Simulation summary

We ran optB86b-vdW on Sn4SeS5Te2 in P1 (on the lattice of Pt4SeS5Te2) and found that its density of states within about 0.4 eV of the Fermi level is 0.230 states/eV per atom.

When SrCaIrAuIn4 in P1 is calculated with HSE06, the density of states within about 0.4 eV of the Fermi level is 0.382 states/eV per atom.

When C4H12AuN2O6 in C2/c, no. 15 is calculated with AM05+SOC, the density of states within about 0.4 eV of the Fermi level is 0.111 states/eV per atom.

In the lab, GaMn (L1_0, P4/mmm) shows a magnetic anisotropy constant of 2.17 MJ/m³ (perpendicular anisotropy, highest reported value). When L10-ordered GaMn is calculated with PBEsol (remark: not the ground state), the density of states within about 0.4 eV of the Fermi level is 1.375 states/eV per atom, the largest spin moment on one atom is 2.262 μB, the magnetocrystalline anisotropy (positive for an easy axis) is -0.011 meV/atom, the magnetocrystalline anisotropy per volume (positive for an easy axis) is -0.134 MJ/m³ and the orbital moment of the most magnetic element is 0.037 μB.

When Mn3Ta2Hf in I4/mmm, no. 139 (56% unlike-species pairs, I4/mmm ordering) is calculated with PBEsol, the density of states within about 0.4 eV of the Fermi level is 0.678 states/eV per atom, the spin polarisation near the Fermi level is -9.81 %, the largest spin moment on one atom is 0.169 μB and the energy relative to the P4/mmm order is 7.484 meV/atom.

We ran PBEsol+SOC on Sn2FeBa3O9 in P-3m1, no. 164 and found that its density of states within about 0.4 eV of the Fermi level is 0.148 states/eV per atom, its largest spin moment on one atom is 3.198 μB and its largest orbital moment on one atom, in size is 0.014 μB.

We ran r2SCAN on Ni9Pd2Co in P4/mmm, no. 123 and found that its density of states within about 0.4 eV of the Fermi level is 1.128 states/eV per atom, its spin polarisation near the Fermi level is -75.00 % and its largest spin moment on one atom is 2.064 μB.

We ran AM05 on AuZnAg8La10 in I4/mmm, no. 139 and found that its density of states within about 0.4 eV of the Fermi level is 1.108 states/eV per atom.

When InB2As3 in P63mc, no. 186 is calculated with PBEsol, the density of states within about 0.4 eV of the Fermi level is 0.293 states/eV per atom.

When Ti2HfZrRh12 in I4/mmm is calculated with r2SCAN, the density of states within about 0.4 eV of the Fermi level is 0.849 states/eV per atom.

When Fe6C3N2 in R-3m, no. 166 is calculated with r2SCAN (remark: doubtful: a missing or small moment may come from starting with too little spin, or none), the density of states within about 0.4 eV of the Fermi level is 0.810 states/eV per atom, the shear modulus (Hill average) is 57.80 GPa, the Young's modulus (Hill average) is 161.1 GPa, the elastic constant C11 is 380.8 GPa, the elastic constant C12 is 289.8 GPa and the elastic constant C13 is 224.7 GPa.

When AISe in P4/mmm, no. 123 is calculated with MS1, the density of states within about 0.4 eV of the Fermi level is 0.389 states/eV per atom.

We ran r2SCAN on MgLaIrGe2 in F222 (F222 order) and found that its density of states within about 0.4 eV of the Fermi level is 0.442 states/eV per atom and its energy relative to the I-4m2 order is 27.11 meV/atom.

We ran PBEsol on GaW3C2 in P63/mmc, no. 194 (constrained to the Ta3GaC2 lattice) and found that its density of states within about 0.4 eV of the Fermi level is 0.626 states/eV per atom.

When Ni5Al3 in P3m1 (spins ferromagnetic) is calculated with LDA, the density of states within about 0.4 eV of the Fermi level is 1.033 states/eV per atom, the spin polarisation near the Fermi level is -28.35 % and the largest spin moment on one atom is 0.528 μB.

We ran r2SCAN+SOC on Pt2Re2Se5Te3 in P3m1, no. 156 and found that its density of states within about 0.4 eV of the Fermi level is 0.412 states/eV per atom and its largest orbital moment on one atom, in size is 0.036 μB.

When Al2B6P2Sb5As in Cm, no. 8 is calculated with MS-B86bl, the density of states within about 0.4 eV of the Fermi level is 0.095 states/eV per atom.

When SrRuO3 in Pnma is calculated with TM, the density of states within about 0.4 eV of the Fermi level is 0.860 states/eV per atom.

When RuIrMnTi in P-43m, no. 215 is calculated with HSE03, the density of states within about 0.4 eV of the Fermi level is 0.470 states/eV per atom, the spin polarisation near the Fermi level is 53.36 % and the largest spin moment on one atom is 4.187 μB.

When Pt3WSe8 in C2/m, no. 12 is calculated with OFR2, the density of states within about 0.4 eV of the Fermi level is 0.374 states/eV per atom.

We ran PBEsol on Zn4CuIr3 in Cmmm, no. 65 (remark: doubtful: it relaxed to a cell whose proportions differ from the given one's by over 8%) and found that its density of states within about 0.4 eV of the Fermi level is 0.438 states/eV per atom and its energy relative to the I4/mmm order is -1.023 meV/atom.

When Fe3SrBa2O9 in P-3m1, no. 164 ([11-20]–[1-100] shear strain: +2.25%) is calculated with HSE06 (remark: doubtful: the cells may differ in a second way, such as a distortion that only some of them made, so their differences needn't come from the stated change), the density of states within about 0.4 eV of the Fermi level is 0.073 states/eV per atom, the spin polarisation near the Fermi level is 98.70 % and the largest spin moment on one atom is 3.613 μB.

When In2AlCu3Y3 in Amm2, no. 38 (67% unlike-species pairs, Amm2 ordering) is calculated with r2SCAN, the density of states within about 0.4 eV of the Fermi level is 0.481 states/eV per atom.

When TiV3Co4Ge4 in Pm is calculated with LDA, the density of states within about 0.4 eV of the Fermi level is 0.882 states/eV per atom.